Calculations on an ordered monolayer of the carboxylic acid C13H10O2 (R-COOH → RCOO* + H*, R = biphenyl-4-yl, H* on a surface anion) on uncoated AlN(10$\bar{1}$0) substrate (areal density 2.59 nm⁻², 2-molecule supercell) with rev-vdW-DF2 (remark: this kind of calculation missed its lab check; such changes were mostly too negative) yield a coating-induced vacuum level shift without band bending of -1.47 eV.

Calculations on an ordered monolayer of the sulfonic acid C6H6O3S (R-SO3H → RSO3* + H*, R = phenyl, H* on a surface anion) on bare MgO(100) (3.79 molecules per nm², 2 per cell) with optB88-vdW on rev-vdW-DF2 geometries (remark: this kind of calculation missed its lab check; such changes were mostly too negative) yield a coating-induced vacuum level shift without band bending of -0.28 eV.

Calculations on an ordered monolayer of the carboxylic acid C7HF5O2 (R-COOH → RCOO* + H*, R = pentafluorophenyl, H* on a surface anion) on uncoated Cu$_2$O(111) substrate (areal density 2.15 nm⁻², 2-molecule supercell) with r2SCAN+rVV10 on rev-vdW-DF2 geometries (remark: this kind of calculation missed its lab check; such changes were mostly too negative; a non-stoichiometric surface may be more stable; protons moved, so the layer isn't quite the equation's product; includes a rearrangement of the surface) yield a coating-induced vacuum level shift without band bending of 0.10 eV.

With rev-vdW-DF2, we obtain for an ordered monolayer of the carboxylic acid C12H22O2 (R-COOH → RCOO* + ½ H2, R = undec-10-enyl) on adsorbate-free Co(0001) surface (areal density 3.81 nm⁻², 1-molecule supercell) (remark: this kind of calculation missed its lab check; such changes were mostly too negative) a work-function modification Δϕ due to the coating of -1.11 eV.

Calculations on an ordered monolayer of the sulfonic acid C8H18O3S (R-SO3H → RSO3* + ½ H2, R = octyl) on bare Ag(111) (3.47 molecules per nm², 1 per cell) with optB88-vdW on rev-vdW-DF2 geometries (remark: this kind of calculation missed its lab check; such changes were mostly too negative; noisy by about 0.05 eV) yield a work-function modification Δϕ due to the coating of -0.85 eV.

With r2SCAN+rVV10 on rev-vdW-DF2 geometries, we obtain for an ordered monolayer of the alcohol C12H26O (R-OH → RO* + H*, R = dodecyl, H* on a surface anion) on bare tetragonal SrTiO3(001), SrO-ended (areal density 3.3 nm⁻², 1-molecule supercell) (remark: this kind of calculation missed its lab check; such changes were mostly too negative) a coating-induced vacuum level shift without band bending of 1.39 eV.

With optB88-vdW on rev-vdW-DF2 geometries, we obtain for an ordered monolayer of the aminosilane C11H19NSi (O-H* + R-SiMe2(NMe2) → O-SiMe2R* + HNMe2, R = benzyl) on 4H-SiC(0001), with one OH on each top Si atom (2.04 molecules per nm², 1 per cell) (remark: this kind of calculation missed its lab check; on the hexagonally stacked one of this polytype's two terraces; such changes were mostly too negative; the uncoated slab has two close forms, which differ in work function) a coating-induced vacuum level shift without band bending of 0.26 eV.

Calculations on an ordered monolayer of the thiol C10H5F17S (R-SH → RS* + H*, R = 1H,1H,2H,2H-perfluorodecyl, H* on a surface anion) on bare α-Al2O3(1-102) (2.74 molecules per nm², 2 per cell) with BEEF-vdW on rev-vdW-DF2 geometries (remark: this kind of calculation missed its lab check; such changes were mostly too negative) yield a coating-induced vacuum level shift without band bending of 0.60 eV.

Calculations on an ordered monolayer of the amine C4H11N (R-NH2 → RNH2*, R = butyl) on adsorbate-free Pd(111) surface (areal density 5.09 nm⁻², 1-molecule supercell) with r2SCAN+rVV10 on rev-vdW-DF2 geometries (remark: this kind of calculation missed its lab check; r2SCAN+rVV10's magnetism here may be an artefact; such changes were mostly too negative) yield a work-function modification Δϕ due to the coating of -3.18 eV.

With r2SCAN+rVV10 on rev-vdW-DF2 geometries, we obtain for an ordered monolayer of the amine C10H6F17N (R-NH2 → RNH2*, R = 1H,1H,2H,2H-perfluorodecyl) on adsorbate-free Ti(0001) surface (areal density 2.25 nm⁻², 1-molecule supercell) (remark: this kind of calculation missed its lab check; r2SCAN+rVV10's magnetism here may be an artefact; such changes were mostly too negative; without spin, though the layer may be magnetic) a work-function modification Δϕ due to the coating of -1.20 eV.

With r2SCAN+rVV10 on rev-vdW-DF2 geometries, we obtain for an ordered monolayer of the carboxylic acid C19H38O2 (R-COOH → RCOO* + ½ H2, R = octadecyl) on bare CoSi2(111), ending in a Si-Co-Si trilayer (5.47 molecules per nm², 2 per cell) (remark: this kind of calculation missed its lab check; such changes were mostly too negative) a work-function modification Δϕ due to the coating of -1.89 eV.

With BEEF-vdW on rev-vdW-DF2 geometries, we obtain for an ordered monolayer of the carboxylic acid C7HF5O2 (R-COOH → RCOO* + ½ H2, R = pentafluorophenyl) on bare Ni(111) (3.21 molecules per nm², 2 per cell) (remark: this kind of calculation missed its lab check; such changes were mostly too negative) a work-function modification Δϕ due to the coating of 0.27 eV.

With optB88-vdW on rev-vdW-DF2 geometries, we obtain for an ordered monolayer of the alkyne C20H38 (R-C≡CH → RCC* + ½ H2, R = octadecyl) on adsorbate-free Ir(111) surface (areal density 5.24 nm⁻², 1-molecule supercell) (remark: this kind of calculation missed its lab check; such changes were mostly too negative; noisy by about 0.05 eV) a work-function modification Δϕ due to the coating of -2.57 eV.

Calculations on an ordered monolayer of the carboxylic acid C7H5F9O2 (R-COOH → RCOO* + H*, R = 1H,1H,2H,2H-perfluorohexyl, H* on a surface anion) on clean rutile SnO$_2$(110) (areal density 3.11 nm⁻², 2-molecule supercell) with optB88-vdW on rev-vdW-DF2 geometries (remark: this kind of calculation missed its lab check; sensitive to the slab's thickness; such changes were mostly too negative) yield a coating-induced vacuum level shift without band bending of -0.15 eV.

With r2SCAN+rVV10 on rev-vdW-DF2 geometries, we obtain for an ordered monolayer of the alcohol C10H5F17O (R-OH → RO* + H*, R = 1H,1H,2H,2H-perfluorodecyl, H* on a surface anion) on bare anatase TiO2(101) (2.58 molecules per nm², 1 per cell) (remark: this kind of calculation missed its lab check; such changes were mostly too negative; protons moved, so the layer isn't quite the equation's product) a coating-induced vacuum level shift without band bending of -0.94 eV.

Calculations on an ordered monolayer of the amine C12H27N (R-NH2 → RNH2*, R = dodecyl) on clean rutile GeO$_2$(110) (areal density 3.74 nm⁻², 2-molecule supercell) with optB88-vdW on rev-vdW-DF2 geometries (remark: this kind of calculation missed its lab check; sensitive to the slab's thickness; such changes were mostly too negative) yield a coating-induced vacuum level shift without band bending of -3.24 eV.